DFT results

| Compound | Space group | Case | Method | Result |
|---|---|---|---|---|
| LaRhAs | I4_1md, No. 109 | - | r2SCAN meta-GGA | density 7.96 g/cm^3; formation energy with respect to competing phases -1 meV atom⁻¹; E_coh per atom 5.37 eV atom⁻¹; total density of states (TDOS) at EF 0.49 per eV per atom |
| CuAsTe2 | P63mc | - | DFT (PBE) | formation energy 0.02 eV atom⁻¹ |
| α-titanium nitride bromide | - | - | HSE06+D3 | magnetic moment per atom 0.00 μB per atom |
| BaSiH2 | Pnma, No. 62 | - | r2SCAN meta-GGA | m*_DOS,e 2.25 m₀; m*e along the lightest axis 0.17 m₀; electron effective mass in the heaviest direction 4.63 m₀; energy separation to the next conduction band at the CBM 0.26 eV; DOS effective mass md* for holes 0.56 m₀; hole effective mass in the lightest direction 0.58 m₀ |
| HfTaPb5Te | Pmmn, No. 59 | - | r²SCAN+rVV10 | current spin polarization (I_maj − I_min)/(I_maj + I_min) 0.0 %; √⟨v_F²⟩ 7.43 10⁵ m/s; ωp,min over all directions 1.22 eV; ρ × λ 17.8 10⁻¹⁶ Ω m²; resistivity × electron MFP, best axis 12.1 10⁻¹⁶ Ω m²; resistivity–mean free path product along the least favorable axis 213.0 10⁻¹⁶ Ω m² |
| NaCaAl4 | F-43m | wavelength: 633, thickness: 10 | DFT (PBEsol) | yellowness (b*) -6; C* value in CIELAB colour space 8; solar absorptance of a flat surface 28 %; visible light transmittance of a film 10 nm thick 26 %; width of the spectral range with hyperbolic behavior 0.00 eV; difference in %R between polarizations (λ = 633 nm) 0 points |
| Ca2CeSi5 | Amm2, No. 38 | - | r2SCAN meta-GGA | atomic volume 22.1 Å³/atom |
| CsNaHfSe3 | Cmcm, No. 63 | - | r²SCAN+rVV10 | atomic volume 31.8 Å³/atom |
| K2Hg5Se6 | P1, No. 1 | - | r²SCAN+rVV10 | mh* along the heaviest direction 6.27 m₀; energy separation to the next band at the valence band maximum 0.07 eV; minimum energy separation to the next conduction band for states near the CBM 1.05 eV; minimum VB1–VB2 splitting over states near the VBM 0.03 eV; absolute CBM offset between spin channels 0.00 eV; absolute VBM offset between spin channels 0.00 eV |
| KCoO2 | R-3m, No. 166 | - | HSE06 hybrid DFT | calculated VBM–CBM gap 4.08 eV |
| Bi2InSe4Cl | C2/m, No. 12 | - | r²SCAN+rVV10 | formation energy -0.66 eV atom⁻¹ |
| NaCaBO3 | P6_3/m, No. 176 | - | r2SCAN meta-GGA | atomic volume 12.7 Å³/atom |